ωB97X-D3(BJ) predicts that gaseous AsCl3⁻ (doublet, anion of: arsenic trichloride) has a zero-point vibrational energy (ZPVE) of 0.071 eV.
r2SCAN gives Mo migration by the vacancy mechanism in TiSi2 (Fddd) (on Ti's site, paired with a vacancy of Ti, axes a < b < c) a q_Bader(Mo) at the transition state of 0.17 e, a μ(Mo) at the transition state of 0.22 Bohr magnetons, a defect relaxation volume in the saddle-point configuration of 3.8 Å3 and a closest Mo-Si contact in the saddle-point configuration of 2.35 Å.
ωB97M-V/SMD//B3LYP-D4 gives the second transition state for cleavage of the Si–O bond in the SiO2 cluster model Si(OSiH3)(OH)F-OSiH3 by OH⁻ in water (3 further explicit waters, etchant at 1 mol/L, associative path; at this point: Si-O breaks) a WBI of the Si–O bond to the leaving group of 0.20, an IAO charge on the central Si atom of 1.94 e and an IAO partial charge of the leaving oxygen atom of -1.03 e.
HSE06 (relaxed in HSE06) gives H at an interstitial site in amorphous In-Ga-Zn oxide (In:Ga:Zn = 3:1:1 at. ratio) (mean over sites, Fermi level at the conduction band minimum, against ½H2) (remark: a learned potential made the glass; not checked against measurements; some of its traps are shallow in r2SCAN, and may ionise in a larger cell) an energy required to form the defect in charge state -1 of 0.86 eV.
RPBE at r2SCAN's lattice gives an aluminum-on-silicon substitution next to a carbon-on-silicon substitution in alpha-quartz SiO2 (P3_221, trigonal) (charge 0, C1 symmetry, local vibrational mode: the 2nd highest of 2) (remark: its lab check passed, but had no case like this) a harm. freq. of 1354 cm^-1.
HSE06 on r2SCAN geometries predicts that an In atom (neighbours O at 2.06, 2.12, 2.15, 2.18 and 2.57 Å; nearest metal Ga at 3.08 Å; 2.17 Å from the defect) at an O vacancy (charge +1; the missing O was bonded to 3 In; nearest metals In at 1.9 Å, In at 2.2 Å, In at 2.3 Å, Ga at 3.0 Å and Zn at 3.1 Å) in amorphous mixed oxide of indium, gallium and zinc in the atomic proportions 4:2:3 (remark: a learned potential made the glass; it may ionize in a larger cell; this form is never the stable one in HSE06) has a s-channel spin population in the atom's projector augmented-wave sphere of 0.024 electrons, a spin-up minus spin-down p occupancy of the atom's PAW sphere of 0.017 electrons and a d component of the site-projected spin magnetisation (PAW sphere) of 0.005 electrons.
r2SCAN+rVV10 gives wurtzite ZnO with Li on 4.17% of the cation sites and Ga on 4.17% of the cation sites (stress-free, one quasi-random Zn44Li2Ga2O48 cell, single domain) (remark: not checked against measurements) a piezoelectric modulus e33 of 1.32 C/m2, a piezoelectric modulus e31 of -0.67 C/m2, a piezoelectric modulus e15 of -0.52 C/m2 and a piezoelectric modulus e31,f of a laterally clamped film of -1.35 C/m2.
harmonic transition-state theory on RPBE//rev-vdW-DF2 gives PF* + * → F* + P* on Mo(110), with * a surface site a log10 of the forward rate constant in s⁻¹ at 200 °C of 6.5, a log10 of the forward rate constant in s⁻¹ at 300 °C of 7.6, a log10 of the forward rate constant in s⁻¹ at 400 °C of 8.3 and a base-10 logarithm of the per-site reverse rate constant in s⁻¹ at 300 °C and unit coverages of 0.1.
a collision-limit estimate on ωB97M-V//PBE0-D3(BJ) gives the gas-phase reaction PdCl2(cod) → PdCl(cod) + Cl (cod: 1,5-cyclooctadiene) (remark: not checked against measurements) a log10 k∞ (s⁻¹), upper bound, 200 °C of -12.7, a log10 k∞ (s⁻¹), upper bound, 300 °C of -7.4 and a log10 k∞ (s⁻¹), upper bound, 400 °C of -3.7.
ωB97M-V//ωB97X-D3(BJ) predicts that the gas-phase formation of WClF5 and Al(CH3)2F from WF6 and Al(CH3)2Cl via ligand exchange (remark: not checked against measurements) has a ΔH_rxn at 298 K of 19.4 kJ/mol, a ΔG of reaction at 100 °C and 1 bar of 13.2 kJ/mol, a ΔG of reaction at 200 °C and 1 bar of 11.6 kJ/mol, a ΔG of reaction at 300 °C and 1 bar of 9.9 kJ/mol and a ΔG of reaction at 400 °C and 1 bar of 8.3 kJ/mol.
LAK on r2SCAN geometries predicts that an In atom (bonded to 6 O; 3.18 Å from the defect) at an O vacancy holding two H (charge +2; as one H on metal and a hydroxyl; the missing O was bonded to 2 In and 1 Zn; nearest metals Zn at 1.9 Å, In at 2.0 Å, In at 2.3 Å, In at 3.2 Å and In at 3.4 Å) in amorphous In-Zn oxide (In:Zn = 1:1) (remark: such values missed their lab check, which had only other elements; a learned potential made the glass) has a C_Q(¹¹⁵In) of -268 MHz.
PBEsol on r2SCAN geometries predicts that silicon diffusion via vacancies in tantalum carbide TaC (Fm-3m, cubic) (on C's site, paired with a vacancy of C) (remark: not checked against measurements) has a vacancy–solute binding energy, positive for attraction of 0.13 eV.
r2SCAN molecular dynamics gives a PKA on the Si sublattice of ordered Si0.5Ge0.5 (F-43m, cubic) (bonded to 4 Ge, 144-atom cell at 0 K, kicked along [-1 -0.72 0.65], 11° from pointing at a bonded neighbour, on a line that passes 0.5 Å from the Ge atom 2.4 Å ahead, one trajectory after a recoil of 20.6 eV) a distance between the recoiling atom and its original site 413.69 fs into the recoil of 1.88 Å and a distance between the recoiling atom and its original site 621.56 fs into the recoil of 2.31 Å.
r2SCAN with a full core hole gives an O atom (neighbours Ga at 1.89 Å (which has 4 O), Zn at 2.04 Å (4 O), In at 2.13 Å (6 O), In at 2.44 Å (6 O)) in amorphous mixed oxide of indium, gallium and zinc in the atomic proportions 5:1:6 (defect-free, quenched sample 1, 1 eV broadening, energy scale calibrated to ZnO's measured peak) (remark: such values missed their lab check; a learned potential made the glass) a photon energy at which the O K-edge absorption cross section first reaches 0.25 Mb of 532.16 eV, an intensity-weighted mean energy of the O K-edge absorption (528–548 eV) of 538.41 eV, a X-ray absorption peak energy Ep (O K edge, 1st of 3 peaks) of 534.2 eV, a photon energy of O K-edge absorption peak 2 of 3 of 537.2 eV and a position of the 3rd of 3 oxygen K-edge X-ray absorption peaks of 543.6 eV.
HSE06 predicts that Bi substitutional at the W site of freestanding single-layer 2H-WSe2 (remark: such sites, shapes and spins missed their lab check) has a separation between the Bi atom and its closest neighbour, Se, for q = +1 of 2.76 Å, a Bi Bader charge, charge state +1 of 1.13 e, a net spin magnetic moment (q = 0) of 1 Bohr magnetons, a separation between the Bi atom and its closest neighbour, Se, for q = 0 of 2.73 Å, a Bi Bader charge, charge state 0 of 1.11 e and a net spin magnetic moment (q = -2) of 1 Bohr magnetons.
B2GP-PLYP-D3(BJ)//ωB97X-D3(BJ) gives gaseous SiH(OMe) (name: hydrido(methoxo)silicon) (remark: not checked against measurements) a vertical ionization potential of 8.86 eV, an adiabatic ionization energy of 8.28 eV, a vertical first electron affinity of 0.13 eV, an EA_ad of 0.32 eV and an anion VDE of 0.47 eV.
r2SCAN+rVV10 predicts that monoclinic Hf0.5Zr0.5O2 (P21/c) alloyed with Y and Ta at 6.25% and 6.25% of the metal sites, respectively (stress-free, one quasi-random Hf14Zr14Y2Ta2O64 cell) (remark: not checked against measurements) has a mean high-frequency relative permittivity of 4.75.
LDA on rescaled PBEsol geometries predicts that a kink in the step along [011] on the (100) surface of Cu (Fm-3m) (unreconstructed, from the vicinal (11 -2 1) surface with kinks 7.6 Å apart and terraces 9.3 Å wide) (remark: the same calculation in r2SCAN+rVV10 missed its lab check; not converged with the slab's thickness or the k-mesh) has an E_kink of 147 meV, an average distance between independent, thermally generated kinks as estimated at 25 °C of 38 nm, an average distance between independent, thermally generated kinks as estimated at 200 °C of 4.8 nm and an average distance between independent, thermally generated kinks as estimated at 400 °C of 1.8 nm.
r2SCAN on HSE06 geometries gives Si on Al's site next to a vacancy of Al in alpha-Al2O3 (R-3c) (charge 0, spin 1, about C1 symmetry, nucleus: Al with 6 O at 1.82 to 1.99 Å, 1.94 Å from the atom with the most spin) an aluminum-27 nuclear quadrupole coupling eQV_zz/h of 3.42 MHz and a Voronoi spin population of the atom of -0.006 electrons.
rev-vdW-DF2 on r2SCAN+rVV10 geometries gives Mg single atom on pristine 1T-phase TiS2 monolayer, free-standing (remark: not checked against measurements) an energy barrier for passing through the monolayer from the landing site of 2.85 eV.
PBEsol gives polar orthorhombic (Pca21) ZrO2 with Y on 3.12% of the cation sites and Nb on 3.12% of the cation sites (stress-free, one quasi-random Zr30YNbO64 cell, uniform polarization reversal through the tetragonal structure) (remark: the same calculation in r2SCAN+rVV10 missed its lab check; real films switch at far lower fields) an intrinsic coercive field from max. dE/dP along the path, forward switching of 9.9 MV/cm and an intrinsic Ec from the steepest slope of the path (backward) of 10.0 MV/cm.
dielectric-dependent r2SCAN hybrid on r2SCAN geometries gives the non-dissociated 60° dislocation in aluminum phosphide AlP (F-43m, cubic) (Burgers vector 1/2⟨110⟩, line along ⟨110⟩, glide plane (111), core structure: shuffle set, with a fivefold column, dipole array with cores 18 Å apart) (remark: not checked against measurements) a dislocation line energy (core + elastic), average of the Al and P cores of 1.327 eV/Å.
r2SCAN gives a molybdenum interstitial defect in hafnium nitride HfN (Fm-3m, cubic) (remark: not checked against measurements) a solution energy of Mo relative to bulk Mo of 10.55 eV.
r2SCAN+rVV10 gives one NO molecule in a-C:H (36 at.% H, C96H54) (at one cell's bottleneck, centred 1.7 Å from the nearest atom of the undisturbed glass, closest contact N to H 1.81 Å) (remark: the glass is a bond-switching model; the search can miss sites where the gas takes an electron or reacts) a distance covered in the barrier-crossing hop of 2.6 Å, a greatest start-to-end displacement of an atom of the glass matrix in the activated hop of 0.7 Å, a saddle-point energy of that single hop relative to its higher-energy endpoint (lower-precision settings) of 0.10 eV and a hopping barrier for that one jump from its deeper minimum, using coarser settings of 0.58 eV.